Simulation summary

orthorhombic Ru₂Rh (001) [Cmcm] (film thickness 4.3 Å) was studied in DFT (r2SCAN) (remark: doubtful: it includes the strain energy of another functional's geometry), where its surface energy σ equals 2.54 J/m².

orthorhombic Sn₂CGe [Pmn2₁] was studied in DFT (PBEsol), where its average DOS within approximately ±0.4 eV of the Fermi level equals 0.099 states/eV per atom.

Within revTPSS, Bi substituting for Ge (6-fold site) in HfGe2 [Cmcm] (25% Bi) is found to have an average DOS within approximately ±0.4 eV of the Fermi level of 0.457 states/eV per atom.

cubic Tc₃Ni [Pm-3m] was studied in DFT (PBEsol), where its mass density equals 11.23 g/cm^3, its mean NN distance equals 2.642 Å, its unit-cell parameter a equals 3.736 Å, its mean interatomic distance between technetium and its 12 nearest neighbouring atoms equals 2.642 Å and its mean interatomic distance between nickel and its 12 nearest neighbouring atoms equals 2.642 Å.

The (10-10) surface of Hf2CO [R-3m] (5.6 Å film) was studied in DFT (PBEsol), where its electron work function equals 4.07 eV.

Within PW91, Al6AsP2Sb3 [Cm] (remark: doubtful: it includes the strain energy of another functional's geometry) is found to have an energy of mixing ΔE_mix (reference states: Al₂AsSb and Al₂PSb, both in space group R3m) of -0.488 meV per atom.

Within DFT (LDA), a neutral Va(Zn) center (site 2 of 3) in hexagonal CdZn₅ [P-6m2] (cadmium-rich, 24 atoms/cell) (remark: doubtful: it includes the strain energy of another functional's geometry) is found to have a formation enthalpy of 1.04 eV.

Within DFT (PBEsol), beta-Si₃N₄ (0001) (film thickness 7.3 Å) (remark: doubtful: it includes the strain energy of another functional's geometry) is found to have a surface energy σ of 2.90 J/m². In the lab, Si3N4 (phase not stated) shows a mean surface energy of 1.8 J/m² (powder, clean, not oxidised).